1. Ni15Co4W (No. 123): DFT (r2SCAN) magnitude of the Co spin magnetic moment with spin-orbit coupling 2.11 μB
2. Mo6InTe6 (No. 12): r2SCAN+rVV10 Bader partial charge averaged over In sites 0.60 e, Bader partial charge averaged over Mo sites 0.47 e, Bader partial charge averaged over Te sites -0.57 e
3. SnIn6 (No. 148): DFT (r2SCAN) interband imaginary permittivity ε″ at 0.5 eV 127, interband imaginary permittivity ε″ at 0.75 eV 53, interband imaginary permittivity ε″ at 1 eV 38, interband imaginary permittivity ε″ at 1.25 eV 45, interband imaginary permittivity ε″ at 1.5 eV 37, interband imaginary permittivity ε″ at 2 eV 20
4. HfBaSe3 (No. 63): r2SCAN + SOC valence-band spin splitting Δ_v 0.00 meV, coefficient α of the SOC-induced valence-band spin splitting 0.00 eV Å, CB spin splitting 0.00 meV, spin-splitting parameter α of the conduction band 0.00 eV Å